compound; symmetry; case; method; remark; relative energy taking the I4mm atomic ordering with 57% unlike-species pairs as zero [meV/atom]
Hf4O4TeS3; I4mm; ordered, space group I4mm, 43% unlike pairs; r2SCAN+rVV10; doubtful: it includes the strain energy of another functional's geometry; -0.007